When CH2CH(ad) → C2H2(ad) + H(ad) on Al/Rh-terminated RhAl(110) precovered with 15.8 × 10¹⁴ Al atoms/cm² (lateral cell area: 1.01 nm²) is calculated with r2SCAN+rVV10//rev-vdW-DF2 (remark: the same calculation in rev-vdW-DF2 missed its lab check on clean surfaces' barriers), the ΔEa,app (covered − clean), with gas-phase reference states is 0.53 eV. When Ir(100) with adsorbed CCHCHCC is calculated with rev-vdW-DF2, the Bader net charge Q_ads is -0.75 e, the ΔΦ_ads at an area of 1.19 nm² per adsorbate is -0.60 eV and the highest adsorbate normal-mode frequency (harmonic approximation) is 3060 cm-1.